Simulation summary

| compound | symmetry | measured | theory | net moment [μB/atom] |
|---|---|---|---|---|
| NiTiB₂O₆ | R3̄ | - | r2SCANh | 0.00 |
| TaIrBa₂O₆ | Fm3̄m | - | DFT-HSE06 | 0.00 |
| Sc₃As₂S | Immm | - | r2SCAN+rVV10 | 0.00 |
| Ga₅BeMg₃ | P321 | - | DFT-r2SCAN | 0.00 |
| Ta4Se9 | Amm2 | - | r2SCAN+rVV10 | 0.00 |
| ZnMgPN₃ | Cc | - | DFT-HSE06 | 0.00 |
| Pd₂Ni₁₃Ta₅ | I4/mmm | - | DFT-r2SCAN | 0.00 |
| ScTl₂Cs₆Te₄F₂₃ | P2/m | - | r2SCAN+rVV10 | 0.00 |
| Fe₂GeSi | P4/mmm | FeSi0.5Ge0.5 (alloy, cubic FeSi type, P213): saturation moment per atom = 0.1 μB (polycrystal, 5 K, spontaneous moment, SQUID magnetometry) | DFT-r2SCAN | 0.00 |
| AlRh₃La₂ | R3̄m | - | DFT-r2SCAN | 0.00 |
| Ta₃Cu₂HS₆ | P6₃/mcm | - | r2SCAN+rVV10 | 0.00 |
| LiY2AgTe4 | P2/m | - | r2SCAN+rVV10 | 0.00 |
| Ac2CoHfO6 | P21/c | - | r2SCAN+U | 0.00 |
| Ir₅CoMg₂B₂ | P4/mbm | - | DFT-r2SCAN | 0.00 |
| InAg₃Na₁₂Cl₁₆ | Im3̄m | - | r2SCAN+rVV10 | 0.00 |
| Hf6Hg4C5 | C2/m | - | DFT-r2SCAN | 0.00 |